compound, case, theory, remark, vertical level above valence band of monolayer WS2 (charge +3 to +2) [eV], relaxation energy after the vertical transition (charge +3 to +2) [eV], mass-weighted displacement ΔQ between the charge states (+3/+2) [amu^½ Å]
substitutional S on the O site near the interface of amorphous HfO₂ on monolayer WS₂, "3.0 Å into the amorphous HfO2 from interface 1, at a site bonded to 3 Hf", HSE06+D3(BJ), one site in one model; a metastable level; includes a wider rearrangement of the stack; not converged with the cell's size; this method missed its lab check, 1.24, 1.12, 4.0